DFT results

Formula & Space group & System & Theory & Remark & Result \\
\hline
Ti$_2$IrSi$_3$ & P4/mmm, tetragonal & - & MS2 & doubtful: it includes the strain energy of another functional's geometry & ΔH$_f$ -0.42 eV atom⁻¹ \\
CdTiN2 & R-3m & - & AM05 & - & cell volume per atom 11.2 Å3/atom \\
In$_2$Al$_4$N$_3$Sb$_3$ & P3m1, trigonal & - & MACE-MPA-0 (machine-learned potential) & doubtful: it relaxed to a cell whose proportions differ from the given one's by over 8% & elastic stiffness c44 19.79 GPa; ν$_{VRH}$ 0.378; longitudinal sound velocity v$_l$ (polycrystalline) 3.981 km s⁻¹; polycrystalline transverse sound velocity 1.762 km s⁻¹; θ$_D$ from elastic constants 215.7 K \\
TaW$_5$ & P$\bar{3}$m1, trigonal & - & LDA & - & cell volume per atom 15.7 Å3/atom \\
Nb2PtAu & I4/mmm & - & HSE & - & ΔH$_f$ -0.40 eV atom⁻¹ \\
Mg3AsCl3 & Pm-3m & - & GGA-PBEsol & - & ν$_{VRH}$ 0.231; longitudinal sound velocity v$_l$ (polycrystalline) 5.858 km s⁻¹; polycrystalline transverse sound velocity 3.465 km s⁻¹; θ$_D$ from elastic constants 415.5 K \\
Cd6SeS3Te2 & C2 & +3.6% shear strain between [100] and [010] & r²SCAN & without LO-TO splitting & top zone-centre optical mode 266 1/cm \\
ScPt$_2$Cd & I$\bar{4}$m2, tetragonal & - & HISS & - & near-Fermi-level density of states (DOS, window half-width ≈ 0.2 eV) 0.257 states/eV per atom; Fermi velocity averaged over the Fermi surface 7.320 10⁵ m/s \\
CuGa$_3$As$_2$Te$_2$ & P$\bar{4}$m2, tetragonal & (110) in-plane biaxial strain of -0.5% & HISS & - & theoretical E$_g$ 1.32 eV \\
ScTiNi4Al2 & P4/mmm & - & PET-OMat-S (machine-learned potential) & - & cell volume per atom 13.3 Å3/atom \\
HfNb$_2$VN$_4$ & P3m1, trigonal & - & PET-OMat-S (machine-learned potential) & without LO-TO splitting & top zone-centre optical mode 651 1/cm \\
Ca3CdO4 & Pmmm & -1.5% biaxial strain in the (001) plane & HSE & - & theoretical direct band gap 4.301 eV \\